Pt<sub>7</sub>Li in Fm-3m, (001) top surface, current in that plane and perpendicular to [110], single crystal with fully diffuse surfaces; r²SCAN + a Boltzmann size-effect model (remark: not checked against measurements; its bulk resistivity comes from a calculation that missed its lab check); square-wire resistivity at 295 K and 5 nm linewidth: 19.5 uOhm cm; square-wire resistivity at 295 K and 10 nm linewidth: 15.6 uOhm cm; square-wire resistivity at 295 K and 20 nm linewidth: 13.4 uOhm cm
reaction Al(CH3CH(CH2)CH3)2* + TiCpCl3* → Al(CH3CH(CH2)CH3)2Cl* + TiCpCl2* on Al-terminated γ-TiAl(110); harmonic transition-state theory on RPBE//rev-vdW-DF2 (remark: may include the slab's own magnetism; only an estimate, as no saddle converged); log₁₀(k<sub>1</sub>/s⁻¹), forward step, per site with θ = 1 for each adsorbed reactant, T = 200 °C: 1.6; log₁₀(k<sub>1</sub>/s⁻¹), forward step, per site with θ = 1 for each adsorbed reactant, T = 300 °C: 3.3; log₁₀(k<sub>1</sub>/s⁻¹), forward step, per site with θ = 1 for each adsorbed reactant, T = 400 °C: 4.5; log₁₀(k_−1/s⁻¹), reverse step, per site with θ = 1 for each reacting adsorbate, T = 300 °C: 1.1
HfZrO4 in Pc, interstitial Zn, an ordered alloy, in the lowest form on its migration path; hybrid DFT (HSE06) (remark: a rival form or path lies close; not checked against measurements); lowest principal value of the force dipole tensor at defect charge q = 0 (positive when it dilates the crystal): 11.6 eV; P<sub>2</sub> (q = 0), elastic dipole tensor eigenvalue with P<sub>1</sub> ≤ P<sub>2</sub> ≤ P<sub>3</sub> (positive for expansion): 17.7 eV; maximum eigenvalue of the elastic dipole tensor P<sub>ij</sub> for q = 0 (positive = expansive): 19.3 eV
WOF<sub>4</sub> + HCOOH → WO(HCOO)F<sub>3</sub> + HF (gas-phase protonolysis); PW6B95-D3(BJ)//ωB97X-D3(BJ) (remark: the same calculation in ωB97M-V missed its lab check on transition metals' reaction enthalpies); ΔH<sub>rxn</sub> at 298 K: 16.6 kJ mol⁻¹
Ru (elemental ruthenium) in P6<sub>3</sub>/mmc, hop of a single Al impurity into an adjacent Ru vacancy, 2.7 Å jump with fractional vector 1, 1, 0; DFT (PBEsol) (remark: not checked against measurements); energy barrier E<sub>b</sub>: 0.84 eV
Al(C<sub>2</sub>H<sub>5</sub>)I<sub>2</sub>(a) → Al(C<sub>2</sub>H<sub>5</sub>)I(a) + I(a) on Al<sub>3</sub>Sc(111)-Al/Sc; rev-vdW-DF2 (remark: this method puts whole depositions too far uphill); reaction energy E<sub>rxn</sub>, non-interacting separate adsorbates: -0.07 eV
substitutional Zr on the Ta site in amorphous Ru<sub>50</sub>Ta<sub>50</sub>, mean over sites; RPBE on r²SCAN geometries (remark: not checked against measurements; a learned potential made the glass; only 2 sites gave a value; sites were chosen for an easy hop of the host's atom); E<sub>bind</sub> to an adjacent Ta vacancy (> 0 for attraction): 0.24 eV; E<sub>m</sub> (hop into adjacent Ta vacancy): 0.47 eV
bare TiN(100) surface, tricarbonyl(2,3-dimethylbutadiene)ruthenium adsorbed on a full inhibitor layer of butanethiol (bound by BuSH → C4H9S* + ½ H2; 5.6 per nm²), less one molecule per cell,, 1.78 nm² cell; r²SCAN+rVV10 (remark: its electronic state is in doubt; the reference layer relaxed to a lower form); nearest-neighbour distance from the molecule's O to inhibitor H: 2.46 angstrom; vertical distance of the precursor's Ru above the undisturbed layer's highest heavy atom: 2.1 angstrom; Q<sub>Bader</sub>(adsorbate): -0.01 e
a single Sn adatom on α-cristobalite SiO2(101) with 4.9 F per nm², unreacted with the surface; r²SCAN+rVV10 (remark: this method missed its lab check); energy required to remove the adatom from the surface to vacuum as a free atom: 0.30 eV
P replacing Al at the coincidence interface of RhAl(110) with O-terminated α-quartz SiO<sub>2</sub>(0001), most stable site, one solute atom per 1.25 nm², matched at 10:6 surface cells, rotated by 0°, SiO2 strained by 0.9% and -1.1%; DFT (r2SCAN) (remark: an idealized interface, with no sites tried inside the SiO2; the partner has distorted); nearest O neighbour distance from the P solute: 1.64 angstrom; net atomic charge of the P solute (Bader): 0.74 e; Voronoi volume of the P solute: 12.4 Å^3
Mo<sub>6</sub>AgTe<sub>6</sub> in C2/m, r2SCAN structure, axes b < c < a; LAK + Boltzmann transport with a constant mean free path (remark: the same calculation in r2SCAN missed its lab check; without dispersion, so weakly bound layers or chains may lie too far apart; the mean Hall coefficient's sign depends on the scattering that is assumed; so anisotropic that a polycrystal's value can lie far from the mean); ordinary ⟨R<sub>H</sub>⟩ (295 K, B → 0, orientation average): 6.02 ×10⁻¹⁰ m³/C
a-TiO<sub>2</sub> (4.1 OH/nm²), reaction O-H* + Hf(NMe2)4 → O-Hf(NMe2)3* + HNMe2 (Hf(NMe2)4 = tetrakis(dimethylamido)hafnium) at a full inhibitor layer of pyridine (bound by pyridine + H* → C5H6N*; 1.4 per nm²), 1.46 nm² cell, gas at 10 Pa; transition-state theory on optB88-vdW//r²SCAN+rVV10 (remark: not checked against measurements; from a constrained structure, not a true saddle; includes a rearrangement of the surface; one patch of a glass that a learned potential made; the reference layer relaxed to a lower form; with estimated vibrations); log10(r<sub>net</sub> / s⁻¹) per site at 150 °C, competing reactions neglected: 4.1; log10(r<sub>net</sub> / s⁻¹) per site at 250 °C, competing reactions neglected: 4.1; log10(r<sub>net</sub> / s⁻¹) per site at 350 °C, competing reactions neglected: 3.3